Cu on N's site in free-standing monolayer h-BN; r2SCAN+rVV10 + spin-orbit coupling (remark: the conduction band edge is a weakly bound state; such values missed their lab check); E$_{CBM}$ - E(2+/+) 6.43 eV; E$_{CBM}$ - E(+/0) 4.04 eV; E$_{CBM}$ - E(0/-) 0.78 eV
F-for-O substitution in amorphous In-Ga oxide with 1 In to every 5 Ga, Ga–O bond distances of 1.84, 1.84 and 1.92 Å at this oxygen site before the defect is introduced; HSE06 (relaxed in HSE06) (remark: a learned potential made the glass; not checked against measurements; one site in one model); E$_{CBM}$ - E(+/-) -0.16 eV